Computed values

the isolated neutral Al–Re diatomic system (lowest-energy state found, with respect to the isolated atoms) was studied in scalar-relativistic r2SCAN (remark: not checked against measurements), where its interaction potential at an internuclear distance of 0.25 Å equals 9171.2 eV, its interaction potential at an internuclear distance of 0.3 Å equals 5831.1 eV, its interaction potential at an internuclear distance of 0.35 Å equals 3901.9 eV, its interaction potential at an internuclear distance of 0.4 Å equals 2716.6 eV, its interaction potential at an internuclear distance of 0.45 Å equals 1939.4 eV and its interaction potential at an internuclear distance of 0.5 Å equals 1402.6 eV. monoclinic Hf0.5Zr0.5O2, space group P21/c, doped with cadmium (3.12% of cation sites) and containing 1.56% compensating oxygen vacancies (cell and ions relaxed to zero stress, single Zr16Hf15CdO63 SQS cell) was studied in DFT-HSE06, where its mean strain-clamped static permittivity, electronic plus ionic equals 18.0, its smallest eigenvalue of the static ε_r tensor at zero strain change equals 15.3, its middle principal static relative permittivity at fixed strain equals 18.8 and its maximum principal static dielectric constant, strain-clamped equals 20.0. Within LAK on r2SCAN geometries, a Ga atom (neighbours O at 1.87, 1.93, 1.97 and 2.01 Å; nearest metal Ga at 2.96 Å; 1.94 Å from the defect) with the most spin in its sphere at an O vacancy (charge +1; the missing O was bonded to 3 Ga; nearest metals Ga at 1.9 Å, Ga at 2.1 Å, Ga at 2.2 Å, Zn at 2.9 Å and Ga at 3.0 Å) in amorphous GaZnO_x (Ga/Zn = 5/1) (remark: not checked against measurements; a learned potential made the glass; it may ionize in a larger cell; the isotropic part lacks core polarization; this form is never the stable one in HSE06) is found to have an isotropic average Tr(A)/3 of the ⁶⁹Ga hyperfine tensor of 1889 MHz, a smallest-magnitude principal value of the ⁶⁹Ga hyperfine tensor of 1848 MHz, an intermediate-magnitude principal value of the ⁶⁹Ga hyperfine tensor of 1851 MHz and a largest-magnitude principal value of the ⁶⁹Ga hyperfine tensor of 1968 MHz. An O atom (bonded to 1 In and 2 Zn; 3.35 Å from the defect) at interstitial H (charge +1; as a hydroxyl; nearest metals Ga at 2.4 Å, Zn at 2.5 Å, Zn at 2.7 Å, Zn at 2.7 Å and Zn at 3.2 Å) in amorphous InGaZnO4 with a low mass density of 4.75 g cm⁻³ was studied in HSE06 on r2SCAN geometries (remark: such values missed their lab check; a learned potential made the glass), where its ¹⁷O C_Q equals 4.91 MHz. the ligand-exchange pathway from WF6 + SiH2Cl2 to WHF5 + SiHCl2F in the gas phase was studied in PW6B95-D3(BJ)//ωB97X-D3(BJ) (remark: not checked against measurements), where its ΔH‡ (298 K, singlet path, vs. separated reactants) equals 93.9 kJ mol⁻¹. V_O near the a-Al2O3/a-InGaZnO4 interface (5.1 Å deep in the a-InGaZnO4 layer measured from interface 1, bonded to 2 Ga and 2 Zn) was studied in HISS (remark: one site in one model; a metastable level in HSE06; the glass itself may hold the carrier; the same calculation in HSE06 missed its lab check), where its E_t − E_v (+1/0), a-InGaZnO4 equals 2.92 eV. Within HISS, O interstitial in 2:1:2 (In:Ga:Zn) amorphous In-Ga-Zn oxide (at a site where it rests at charge 0 as a peroxide ion, with O bonded to Ga at 1.93 Å, In at 2.32 Å, In at 2.50 Å, and O bonded to Ga at 1.99 Å, Zn at 2.05 Å, Fermi level at the conduction band minimum, against ½O2) (remark: a learned potential made the glass; not checked against measurements, and a related check on crystals missed; one site in one model; includes a lasting rearrangement of the glass) is found to have a defect formation energy E^f[X^q] for q = -2 of -1.37 eV. Within ωB97X-D3(BJ), an intermediate of the gas-phase ligand exchange B(CH3)3 + BH3 → BH(CH3)2 + BH2CH3 (singlet, with both the old and the new bonds) is found to have a distance between the B and C atoms that become bonded in the reaction of 1.72 Å and a bond order (Mayer) of the B–C bond formed on going from reactants to products of 0.65. The etch step *AuCl + *Cl → AuCl2(g) (the Au is an adatom, and takes Cl from the terrace) on Au(111) with 5.2 Cl/nm² on the terrace (cell area 1.16 nm²) was studied in r2SCAN+rVV10 (remark: not checked against measurements; the open-shell product is less sure), where its overall barrier including desorption (largest rise from any state to a later one) equals 2.94 eV. interstitial H near the interface of pseudomorphic Si0.75Ge0.25 on Si(001) (1.3 Å into the Si0.75Ge0.25 from interface 1, bonded to 2 Si at charge +1, bonded to 1 Si at charge -1) was studied in DFT-HSE06 (remark: one site in one model; a metastable level; its depth differs with its charge; this method missed its lab check), where its (+1/0) charge transition level above the VBM of Si0.75Ge0.25 equals 0.69 eV, its CTL (+1/0) depth below the Si0.75Ge0.25 CBM equals 0.22 eV, its (+1/0) charge transition level above the Si VBM equals 0.95 eV and its depth of the (+1/0) transition level below the Si conduction band edge equals 0.17 eV. The reaction La-O + H2O → La-OH + H-O of one molecule with one La-O bond in LaAlO3 in the amorphous state (at one 2.48 Å bond picked as typical, with the attacked La bonded to 8 O, and the leaving O to 4 La at angles of 94°, 98° and 147° to the bond, in the product) was studied in r2SCAN+rVV10 (remark: a learned potential made the glass; other bonds change too; the attacked bond doesn't fully break), where its attacked-La Bader charge equals 2.15 e, its q_Bader(leaving O) equals -1.35 e, its net atomic charge of the molecule's O from Bader analysis equals -1.32 e and its net atomic charge of the transferred H from Bader analysis equals 0.59 e. Within optB88-vdW//rev-vdW-DF2, formation of cyclo[CCCH2CHCHCCH2CH]* and H* from cyclo[CCCH2CHCHCHCH2CH]* on the Rh(111) facet (remark: the same calculation in rev-vdW-DF2 missed its lab check) is found to have a forward activation barrier from the adsorbed reactant of 0.73 eV. Within RPBE on r2SCAN+rVV10 geometries, one yttrium atom on an unsupported, defect-free monolayer of 1H-WS2 (remark: the same calculation in r2SCAN+rVV10 missed its lab check) is found to have a depth of the deepest binding site below the free-atom energy (positive if bound) of 1.23 eV and a penetration transition-state energy vs. free atom of 4.72 eV. Within PBEsol on HSE06 geometries, B on Ga's site next to a vacancy of Ga in wurtzite GaN in P63mc (charge -1, spin 1, about C1 symmetry, nucleus: Ga with 4 N at 1.92 to 1.96 Å, 5.26 Å from the atom with the most spin) (remark: the isotropic part lacks core polarization) is found to have an isotropic hf interaction constant a of ⁶⁹Ga of -38.2 MHz and a ⁶⁹Ga anisotropic hyperfine parameter b (A∥ = a + 2b) of 0.66 MHz. Within r2SCAN+rVV10, wurtzite-structure AlN with 16.7% of its cation sites occupied by Nd (cell and ions relaxed to zero stress, single Al40Nd8N48 SQS cell) is found to have a volume per cation site of 23.39 Å^3, an axial ratio of 1.592 and a mean wurtzite u value of 0.3835. the gas-phase dissociative electron attachment e⁻ + GeCl2(OMe) → GeCl(OMe) + Cl⁻ was studied in ωB97M-V//ωB97X-D3(BJ) (remark: not checked against measurements), where its thermochemical threshold at 0 K equals -1.80 eV. Within r2SCAN+rVV10 with HSE06 band edges + a hydrogenic model with r2SCAN's band mass, F_S in 1T-HfS2 in P-3m1 (remark: this method missed its lab check) is found to have a (+/0) level relative to the valence band maximum of 1.83 eV and a (+/0) level's depth below the conduction band minimum of 0.02 eV. substitutional Ba on the Mo site in freestanding 2H-MoS2 monolayer was studied in rev-vdW-DF2 (remark: a further charge may be stable), where its thermodynamically stable charge state with the Fermi level at mid-gap equals 0.00 e. Within ωB97M-V//ωB97X-D3(BJ), gaseous ZrCl3I (name: trichloroiodozirconium) (remark: not checked against measurements) is found to have a first adiabatic ionization energy of 9.78 eV and an adiabatic electron affinity of 1.87 eV. Within HSE06 at r2SCAN's lattice, H_i in cubic diamond (C) (charge 0, D3d symmetry, local vibrational mode: the only one) (remark: rough, as the stretch pulls hard on its neighbours) is found to have a vibrational frequency in the harmonic approximation of 2660 cm^-1. Sulfur interstitial migration in IrAl in Pm-3m (S surrounded by 4 Al and 2 Ir at the rate-determining saddle point for three-dimensional diffusion) was studied in DFT-r2SCAN (remark: the real crystal is probably full of vacancies, unlike this ideal one), where its lower vibrational energy ħω of S perpendicular to the migration path (host atoms fixed) equals 60 meV and its higher vibrational energy ħω of S perpendicular to the migration path (host atoms fixed) equals 76 meV. Within PBE0-D3(BJ)//ωB97X-D3(BJ), the gas-phase dissociative ionization e⁻ + SiMe3(OEt) → SiMe3⁺ + OEt + 2 e⁻ (remark: not checked against measurements; a structure keeps a stray imaginary mode) is found to have a thermochemical threshold at 0 K of 10.95 eV. An I atom (in H2ISi; bonded to Si, and to Ta of the surface) of reacted SiH2I2 (split into H2ISi (on Ta) and I (on Ta)) on TaN(100) (cubic, clean, distorted) (surface coverage 0.65 nm⁻²) was studied in PBEsol ΔSCF on r2SCAN+rVV10 geometries (remark: not checked against measurements; the thin slab distorts; the surface is metastable, as it has a lower form; the slab is probably too thin, so it may be 0.4 eV off; other products may be lower), where its ΔBE(I 3d5/2) vs. I bonded to Si in SiH2I2(g) (adsorbate-free surface work function Φ added) equals -2.86 eV. Within r2SCAN+rVV10, one H2 molecule in amorphous hydrogenated silicon with 10 at.% hydrogen content (simulated as H12Si108) (site of lowest insertion energy in one supercell, nearest atom of the unperturbed glass 2.29 Å from its center, tightest contact H–H 2.27 Å, thermal motion neglected) (remark: a learned potential made the glass) is found to have a net charge of the molecule from Bader analysis of -0.02 e, a length of the intramolecular bond (r_intra) of 0.746 Å, a maximum displacement d_max of any glass atom of 0.10 Å and an E_strain (glass) of 0.01 eV. Within r2SCAN-D4//PBE0-D3(BJ), the gas-phase reaction LaCl2(OtBu) → LaCl2 + OtBu (remark: not checked against measurements) is found to have a ΔH_diss(298 K) of the bond of 477.8 kJ mol⁻¹. non-defect Hf-O bond near the interface of a-SiO2 covered by a-HfO2 (2.1 Å into the amorphous HfO2 from interface 1, total charge 0, reaction: Hf-O + H2 → Hf-H + H-O) was studied in r2SCAN+rVV10 (remark: one path at one site in one model; not checked against measurements), where its initial-state energy relative to the isolated neutral site and gas-phase H2 equals 0.19 eV, its ΔE_TS vs. neutral site + H2(g) equals 2.11 eV and its final-state energy relative to the isolated neutral site and gas-phase H2 equals 1.84 eV. gaseous TaF5(thf) (name: pentafluoro(tetrahydrofuran)tantalum) was studied in B2GP-PLYP-D3(BJ)//ωB97X-D3(BJ) (remark: not checked against measurements), where its vertical ionization potential equals 11.50 eV, its adiabatic ionization energy (cation is a weakly bound complex of fragments) equals 10.38 eV, its adiabatic electron affinity equals 0.27 eV and its anion vertical electron detachment energy (VEDE) equals 1.17 eV. An N atom (bonded to 3 Si at 1.71 to 1.73 Å; 1.7 Å from the defect's centre; 6.2 Å into the amorphous Si3N4 from the interface) at a Si dangling bond (backed by three N) (charge -1; 5.4 Å into the amorphous Si3N4 from the interface) in a stack of SiO2 on the Si3N4 substrate in model 2 was studied in DFT-HSE06 (remark: one small model of the interface; the defect has rebonded away from its first site), where its ground-state intrinsic atomic orbital charge q_IAO of N equals -1.14 e. The reaction HfCl4 → HfCl3* + Cl* at a full inhibitor layer of butanoic acid (bound by nPrCOOH → C4H7O2* + ½ H2; 6.3 per nm²), less one molecule per cell, on bare Ru(0001) surface (10 Pa gas pressure, 1.57 nm² cell) was studied in transition-state theory on r2SCAN+rVV10 (remark: not checked against measurements; from a constrained structure, not a true saddle; includes a rearrangement of the surface; the inhibitors move aside, over an unknown barrier; the top may be a constrained point on the way into the layer; with estimated vibrations), where its common logarithm of the rate coefficient for the reverse process (per second) at 250 °C equals -10.2. Within B3LYP-D4/C-PCM with no outer waters, [MoF(OH)3(H2O)2]- (solvent: water) (octahedral quartet, three unpaired electrons) is found to have an internuclear distance of the Mo–F bond of 2.039 Å, a length of the shortest Mo–OH bond of 2.062 Å, a d_max(Mo–OH) of 2.104 Å, a shortest molybdenum–water bond length of 2.247 Å and a d_max(Mo–OH2) of 2.273 Å. bond cleavage in SiBr3CH3* yielding SiBr3* and CH3* on a hexagonal MoSi2(10-11) surface terminated by Si atoms was studied in harmonic transition-state theory on RPBE//rev-vdW-DF2, where its common logarithm of the reaction probability per molecule striking the surface from the gas at 300 °C equals -21.8. A Zn atom (neighbours O at 1.98, 1.98 and 1.99 Å; nearest metal Ga at 2.90 Å; 1.92 Å from the defect) at an O vacancy holding one H (charge 0; as H on metal; the missing O was bonded to 1 Ga and 2 Zn; nearest metals Ga at 1.8 Å, Zn at 1.9 Å, Zn at 2.1 Å, Zn at 3.2 Å and Zn at 3.2 Å) in amorphous indium gallium zinc oxide with an atomic ratio of In:Ga:Zn = 1:1:4 was studied in HSE06 on r2SCAN geometries (remark: a learned potential made the glass; this form is never the stable one in HSE06), where its s-like net spin within the atom's PAW radius equals 0.026 electrons, its p-orbital spin population in the atom's PAW sphere equals 0.030 electrons and its d spin density integrated over the atom's PAW sphere equals 0.011 electrons.